Sn3C2Ge in P63mc by DFT (LDA) => mean density of states in a window of roughly ±0.4 eV centred on E_F 0.172 states/eV per atom
SrBi₂O₄ in C2/m, No. 12 by PBE+D3(BJ) => average layer-to-layer distance 9.572 Å
HfSTe, vanadium atom occupying a hafnium lattice site in a sheet, 25% V-doped, at an in-plane biaxial strain of +2% by PBEsol+U (remark: doubtful) => E_vac − E_F 5.40 eV
PbSiN₂ in P3m1, No. 156, two-dimensional structure, layer number N = 1 by HSE06@PBE => theoretical energy gap 1.98 eV
InGaNAs in P3m1, (11-20) surface, 3.8 Å film by DFT-PBEsol => IP 5.36 eV
Fe₄Pt₅Ni₇ in Cmm2, No. 35, Ir_Pt center (site 4 of 4), x_Ir = 20% by DFT-PBEsol => lattice constant a 7.207 Å, lattice parameter b 7.369 Å, c 7.363 Å, average of the 12 shortest interatomic distances from the doping site 2.574 Å, volume change per atom -0.639 %
iron monoantimonide (FeSb) in P6₃/mmc, No. 194, (10-10)-oriented surface, 6.8-Å-thick slab by DFT-PBEsol (remark: doubtful) => magnetization M 0.83 μB/atom
CoNiGe₂ in Pmn2₁, No. 31, (010)-oriented surface, 16.0-Å-thick slab by DFT-r2SCAN => E_vac − E_F 4.76 eV